{"compound": "TaMn2Pd9", "space_group": "P4/mmm, tetragonal", "method": "DFT-r2SCAN", "C11 [GPa]": 232, "C12 [GPa]": 159, "C13 [GPa]": 144, "C33 [GPa]": 225, "C44 [GPa]": 97.9, "C66 [GPa]": 103}
{"compound": "Tutton's salt Tl2Fe(SO4)2·6H2O", "method": "r2SCAN+U", "C46 [GPa]": 0.3}
{"compound": "Y6MgS8", "space_group": "Fm-3m, cubic", "method": "DFT-r2SCAN", "C11 [GPa]": 207, "C12 [GPa]": 27.0, "C44 [GPa]": 36.7}
{"compound": "Ba3AlP3", "space_group": "Cmce, orthorhombic", "method": "r2SCAN+rVV10", "C11 [GPa]": 82.7, "C12 [GPa]": 28.8, "C13 [GPa]": 20.0, "C22 [GPa]": 76.1, "C23 [GPa]": 30.1, "C33 [GPa]": 88.7}
{"compound": "NHS2O4F2", "space_group": "P2_1, monoclinic", "method": "r2SCAN+rVV10", "C44 [GPa]": 12.2, "C55 [GPa]": 7.7, "C66 [GPa]": 8.2, "C15 [GPa]": 1.1, "C25 [GPa]": -1.7, "C35 [GPa]": -1.5}
{"compound": "Rh4SiSb3", "space_group": "Pm, monoclinic", "method": "DFT-r2SCAN", "C44 [GPa]": 79.5, "C55 [GPa]": 82.5, "C66 [GPa]": 89.6, "C15 [GPa]": 12.4, "C25 [GPa]": 2.0, "C35 [GPa]": -0.8}
{"compound": "WFeP2", "space_group": "P63/mmc", "method": "DFT-r2SCAN", "C11 [GPa]": 331, "C12 [GPa]": 99.0, "C13 [GPa]": 129, "C33 [GPa]": 381, "C44 [GPa]": 179}
{"compound": "MgZn11Ga", "space_group": "C2/m", "method": "DFT-r2SCAN", "C44 [GPa]": 26.5, "C55 [GPa]": 30.2, "C66 [GPa]": 31.7, "C15 [GPa]": 2.1, "C25 [GPa]": -5.2, "C35 [GPa]": 1.7}
{"compound": "SbP3O9", "space_group": "Cc, monoclinic", "method": "DFT-r2SCAN", "C44 [GPa]": 20.5, "C55 [GPa]": 32.2, "C66 [GPa]": 20.0, "C15 [GPa]": -5.3, "C25 [GPa]": 10.7, "C35 [GPa]": 10.3}
{"compound": "Ca5AuZn2", "space_group": "I4/mcm, tetragonal", "method": "DFT-r2SCAN", "C11 [GPa]": 53.0, "C12 [GPa]": 21.5, "C13 [GPa]": 29.1, "C33 [GPa]": 41.0, "C44 [GPa]": 15.4, "C66 [GPa]": 15.9}
{"compound": "Sc3Zn2Ga3", "space_group": "Cmcm", "method": "DFT-r2SCAN", "C11 [GPa]": 169, "C12 [GPa]": 62.0, "C13 [GPa]": 47.7, "C22 [GPa]": 148, "C23 [GPa]": 53.2, "C33 [GPa]": 168}
{"compound": "La2Mg17", "space_group": "P63/mmc", "method": "DFT-r2SCAN", "C11 [GPa]": 81.2, "C12 [GPa]": 23.2, "C13 [GPa]": 15.7, "C33 [GPa]": 89.3, "C44 [GPa]": 29.3}
{"compound": "Ta5VRu4", "space_group": "P4/mmm, tetragonal", "method": "DFT-r2SCAN", "C11 [GPa]": 414, "C12 [GPa]": 166, "C13 [GPa]": 196, "C33 [GPa]": 325, "C44 [GPa]": 85.5, "C66 [GPa]": 89.9}
{"compound": "Hf3TiC4", "space_group": "Cmmm", "method": "DFT-r2SCAN", "C11 [GPa]": 499, "C12 [GPa]": 113, "C13 [GPa]": 124, "C22 [GPa]": 514, "C23 [GPa]": 113, "C33 [GPa]": 500}
{"compound": "NbCo2B2", "space_group": "Cmc2_1, orthorhombic", "method": "DFT-r2SCAN", "C11 [GPa]": 384, "C12 [GPa]": 217, "C13 [GPa]": 222, "C22 [GPa]": 421, "C23 [GPa]": 155, "C33 [GPa]": 474}
{"compound": "bismuthyl fluoride (BiOF)", "space_group": "Pbcm, orthorhombic", "method": "DFT-r2SCAN", "C11 [GPa]": 103, "C12 [GPa]": 36.0, "C13 [GPa]": 42.7, "C22 [GPa]": 109, "C23 [GPa]": 16.9, "C33 [GPa]": 145}
{"compound": "CaMgPtGa", "space_group": "Amm2", "method": "DFT-r2SCAN", "C11 [GPa]": 98.7, "C12 [GPa]": 70.6, "C13 [GPa]": 33.7, "C22 [GPa]": 97.4, "C23 [GPa]": 38.3, "C33 [GPa]": 83.8}
{"compound": "SrCuIn4", "space_group": "Cmcm", "method": "DFT-r2SCAN", "C11 [GPa]": 89.1, "C12 [GPa]": 28.3, "C13 [GPa]": 42.8, "C22 [GPa]": 91.8, "C23 [GPa]": 23.3, "C33 [GPa]": 85.3}
{"compound": "Y2AuSi2", "space_group": "C2/m, monoclinic", "method": "DFT-r2SCAN", "C46 [GPa]": 7.0}
{"compound": "TaIrSe4", "space_group": "Cm", "method": "r2SCAN+rVV10", "C11 [GPa]": 39.5, "C12 [GPa]": 18.5, "C13 [GPa]": 21.7, "C22 [GPa]": 162, "C23 [GPa]": 40.1, "C33 [GPa]": 148}
{"compound": "magnesium metaphosphate (MgP2O6)", "space_group": "C2/c, monoclinic", "method": "DFT-r2SCAN", "C11 [GPa]": 162, "C12 [GPa]": 53.2, "C13 [GPa]": 39.5, "C22 [GPa]": 138, "C23 [GPa]": 45.2, "C33 [GPa]": 223}
{"compound": "Mo3CoB3", "space_group": "Cmcm, orthorhombic", "method": "DFT-r2SCAN", "C44 [GPa]": 202, "C55 [GPa]": 236, "C66 [GPa]": 232}
{"compound": "Ca3Ga2", "space_group": "C2/c, monoclinic", "method": "DFT-r2SCAN", "C44 [GPa]": 22.7, "C55 [GPa]": 34.1, "C66 [GPa]": 21.1, "C15 [GPa]": -20.3, "C25 [GPa]": 14.8, "C35 [GPa]": -1.8}
{"compound": "Tb2ReC2", "space_group": "Pnma, orthorhombic", "method": "DFT-r2SCAN", "C11 [GPa]": 245, "C12 [GPa]": 59.1, "C13 [GPa]": 82.3, "C22 [GPa]": 292, "C23 [GPa]": 66.5, "C33 [GPa]": 219}
{"compound": "Sr5Al2Bi", "space_group": "I4/mcm, tetragonal", "method": "DFT-r2SCAN", "C11 [GPa]": 48.3, "C12 [GPa]": 13.8, "C13 [GPa]": 19.2, "C33 [GPa]": 33.1, "C44 [GPa]": 20.8, "C66 [GPa]": 21.6}
{"compound": "ErAu", "space_group": "Pm-3m, cubic", "method": "DFT-r2SCAN", "C11 [GPa]": 150, "C12 [GPa]": 79.2, "C44 [GPa]": 38.7}
{"compound": "YMnW2O8", "space_group": "P1, triclinic", "method": "r2SCAN+U", "C44 [GPa]": 45.1, "C55 [GPa]": 41.2, "C66 [GPa]": 50.3, "C14 [GPa]": 12.0, "C15 [GPa]": -9.9, "C16 [GPa]": -20.3}
{"compound": "Sn7GeO16", "space_group": "Immm, orthorhombic", "method": "DFT-r2SCAN", "C11 [GPa]": 424, "C12 [GPa]": 8.7, "C13 [GPa]": 164, "C22 [GPa]": 425, "C23 [GPa]": 142, "C33 [GPa]": 452}
{"compound": "Ba6PtAs2", "space_group": "C2/m, monoclinic", "method": "r2SCAN+rVV10", "C46 [GPa]": 3.4}
{"compound": "Pd4CuInP", "space_group": "P4/mmm", "method": "DFT-r2SCAN", "C11 [GPa]": 212, "C12 [GPa]": 158, "C13 [GPa]": 125, "C33 [GPa]": 229, "C44 [GPa]": 41.7, "C66 [GPa]": 81.6}
{"compound": "Sc2Mn3Co", "space_group": "Cmcm", "method": "DFT-r2SCAN", "C11 [GPa]": 170, "C12 [GPa]": 50.1, "C13 [GPa]": 30.1, "C22 [GPa]": 136, "C23 [GPa]": 57.3, "C33 [GPa]": 189}
{"compound": "Zn2WO4", "space_group": "C2/c", "method": "r2SCAN+U", "C44 [GPa]": 51.9, "C55 [GPa]": 63.8, "C66 [GPa]": 33.6, "C15 [GPa]": 10.0, "C25 [GPa]": 14.8, "C35 [GPa]": 23.8}